Simulation summary

Task: estimate the rev-vdW-DF2 result for a parallel bilayer of GaSe-type AlS on PtS2 sliding from AbC AbbA to AbC BccB stacking (bottom-up stacking notation, uppercase anions, strained into a commensurate 1×1 cell) (remark: not checked against measurements; this method probably binds layers somewhat too strongly).
Answer: interlayer binding energy (in AbC AbbA stacking) 17.92 meV/Å², activation energy for interlayer sliding from AbC AbbA stacking 18.60 meV per unit cell, sliding barrier per area out of AbC AbbA stacking 1.698 meV/Å² and sliding barrier out of AbC BccB stacking 12.64 meV per unit cell

Task: estimate the DFT (LDA) result for a bilayer of PtSSe (Se-Pt-S from the bottom) on GaS sliding from AbbA BcA to AbbA CaB stacking (sites lettered from the bottom, anions in capitals, strained to a common lattice) (remark: not checked against measurements; the LDA lacks long-range dispersion).
Answer: interlayer binding energy (in AbbA CaB stacking) 10.11 meV/Å²